Computed values

[AK13] K₂TlCl₃ (space group Immm): relative permittivity εr (electronic contribution, averaged over directions) = 2.422, directionally averaged long-wavelength refractive index = 1.556